According to PBEsol, GeSiO4 (Cmmm) has a ΔE relative to the P-421m configuration of 3.862 meV per atom.